Simulation summary

* W2SiGe (space group P2/m), on the lattice of Ti2SiGe: r2SCAN (remark: doubtful: a control may not isolate what it is meant to, or may not be quite as described) density of states within about 0.2 eV of the Fermi level 0.787 states/eV per atom, mean Fermi velocity 4.645 10⁵ m/s, Drude plasma energy (mean over directions) 6.261 eV, resistivity times mean free path, ρλ (mean over directions) 7.162 10⁻¹⁶ Ω m²
* SrCaN4 (space group C2): HSE03 density of states within about 0.2 eV of the Fermi level 0.406 states/eV per atom
* SrMgZn₂Al₂ (space group P-3m1, no. 164): PBEsol density of states within about 0.2 eV of the Fermi level 0.398 states/eV per atom, Drude plasma energy (mean over directions) 4.906 eV, Drude plasma energy (in the basal plane) 5.035 eV, Drude plasma energy (along c) 4.636 eV, resistivity times mean free path, ρλ (mean over directions) 15.30 10⁻¹⁶ Ω m², resistivity times mean free path, ρλ (in the basal plane) 14.59 10⁻¹⁶ Ω m²
* ordered Ta₀.₂₅Nb₀.₇₅ (space group P4/nmm, no. 129), keeping the TaW₃ lattice: r2SCAN+rVV10+SOC density of states within about 0.2 eV of the Fermi level 1.289 states/eV per atom
* YCoAl₂ (space group Cmcm, no. 63): HSE06 density of states within about 0.2 eV of the Fermi level 0.545 states/eV per atom
* TiNb₂Ru₃ (space group P4/mmm, no. 123): MS-PBEl density of states within about 0.2 eV of the Fermi level 0.949 states/eV per atom
* SrMgAg₂Zn₂ (space group P-3m1, no. 164): r2SCAN density of states within about 0.2 eV of the Fermi level 0.402 states/eV per atom
* ordered TaAs₀.₅P₀.₅ (space group Pmc2₁, no. 26), keeping the Mo₂AsP lattice: HSE06 density of states within about 0.2 eV of the Fermi level 0.194 states/eV per atom
* VRu2Zn (space group P4/mmm), at 8 GPa: PBEsol density of states within about 0.2 eV of the Fermi level 0.655 states/eV per atom, mean Fermi velocity 3.607 10⁵ m/s
* In₃NPAs (space group P3m1, no. 156), at a pressure of 4 GPa: SCAN density of states within about 0.2 eV of the Fermi level 0.098 states/eV per atom
* WMo (space group Fd-3m): TPSS density of states within about 0.2 eV of the Fermi level 0.540 states/eV per atom
* WMoSi₂C₄ (space group P3m1, no. 156): vdW-DF-cx density of states within about 0.2 eV of the Fermi level 0.391 states/eV per atom
* Zn₂RuGa₃ (space group R-3m, no. 166): HSE06 density of states within about 0.2 eV of the Fermi level 0.208 states/eV per atom
* NbNi₃ (space group Pm-3m, no. 221): MS2 density of states within about 0.2 eV of the Fermi level 1.407 states/eV per atom, mean Fermi velocity 1.699 10⁵ m/s, spin polarisation near the Fermi level 65.84 %, largest spin moment on one atom 0.421 μB
* MgIrGa (space group I4mm): rMGGAC density of states within about 0.2 eV of the Fermi level 0.304 states/eV per atom, mean Fermi velocity 3.038 10⁵ m/s
* tricopper germanide (Cu₃Ge) (space group I4/mmm, no. 139): WC density of states within about 0.2 eV of the Fermi level 0.260 states/eV per atom, mean Fermi velocity 8.559 10⁵ m/s, energy relative to the Pm-3m structure -0.89 meV/atom
* Na2NiZnO4 (space group P2/m), -2.4% uniaxial strain along [100]: PBEsol density of states within about 0.2 eV of the Fermi level 0.402 states/eV per atom, energy relative to the unstrained cell 3.565 meV/atom, uniaxial stress, positive in tension -4.638 GPa
* Mg5PdSn (space group P4/mmm): rev-vdW-DF2 density of states within about 0.2 eV of the Fermi level 0.269 states/eV per atom
* WSeTe (space group P-3m1, no. 164): HSE06 density of states within about 0.2 eV of the Fermi level 0.276 states/eV per atom
* Nb2CoIr3 (space group R-3m): LDA (VWN) density of states within about 0.2 eV of the Fermi level 1.353 states/eV per atom, largest spin moment on one atom 0.000 μB
* D019 Fe3Sn (space group P63/mmc), -0.5% uniaxial strain along [1-100]: HSE06 density of states within about 0.2 eV of the Fermi level 0.322 states/eV per atom, spin polarisation near the Fermi level -25.15 %, largest spin moment on one atom 3.068 μB, energy relative to the unstrained cell -0.021 meV/atom, uniaxial stress, positive in tension 0.264 GPa [experiment: unstrained Fe3Sn (D0_19, P63/mmc): ordered moment 2.27 μB (for Fe, 77 K)]
* Ti₃Ru₂Ga (space group P4/mmm, no. 123), keeping the Ti₃Fe₂Ga lattice: PBEsol density of states within about 0.2 eV of the Fermi level 0.418 states/eV per atom
* TiRh₂ (space group Cmmm, no. 65), +1% (001) biaxial strain, out-of-plane dimension fixed: r2SCAN density of states within about 0.2 eV of the Fermi level 0.663 states/eV per atom, energy relative to the unstrained cell 4.535 meV/atom, mean in-plane stress, positive in tension 4.892 GPa
* MgNbCuNi (space group F-43m): HSEsol density of states within about 0.2 eV of the Fermi level 0.288 states/eV per atom, mean Fermi velocity 3.768 10⁵ m/s
* In₄Sb₂S₃ (space group P-3m1, no. 164): rVV10 density of states within about 0.2 eV of the Fermi level 0.433 states/eV per atom
* MgNiP (space group P6₃/mmc, no. 194): PBEsol density of states within about 0.2 eV of the Fermi level 0.557 states/eV per atom, shear modulus (Hill average) 41.33 GPa, Young's modulus (Hill average) 109.7 GPa, elastic constant C11 252.6 GPa, elastic constant C12 118.8 GPa, elastic constant C13 55.63 GPa
* PtNbSe₄ (space group P2/m, no. 10): vdW-DF-cx density of states within about 0.2 eV of the Fermi level 0.607 states/eV per atom
* VTe2 (space group P-3m1): vdW-DF2 density of states within about 0.2 eV of the Fermi level 1.015 states/eV per atom, mean Fermi velocity 1.709 10⁵ m/s, spin polarisation near the Fermi level 77.38 %, largest spin moment on one atom 1.423 μB
* Tl₂At₃ (space group I4₁/amd, no. 141): PBEsol (remark: doubtful: the k-mesh, or the interpolation on it, may be too coarse) density of states within about 0.2 eV of the Fermi level 0.126 states/eV per atom
* MgTlO₆Br (space group P312, no. 149), keeping the MgTlO₆I lattice: revTPSS density of states within about 0.2 eV of the Fermi level 0.515 states/eV per atom
* Zr₃SSeTe₄ (space group P3m1, no. 156), +2% (0001) biaxial strain, out-of-plane dimension fixed: HSE03+SOC density of states within about 0.2 eV of the Fermi level 0.110 states/eV per atom
* Zr₂Co₂Sn (space group Cmmm, no. 65): SOGGA density of states within about 0.2 eV of the Fermi level 0.940 states/eV per atom